Crystal & Symmetry & Method & Mean atomic volume [Å³/atom] \\
\hline
Au$_3$Ba$_2$YO$_6$ & P4/mmm & GGA-PBEsol & 17.2 \\